Calculated properties

monoclinic CuAgP<sub>4</sub> (P2<sub>1</sub>/c) (temperature: 600, bands: hse06, carriers: holes, doping: 19) was studied in strained cells' stresses (r²SCAN), where its longitudinal modulus, as AMSET was given it equals 145 GPa.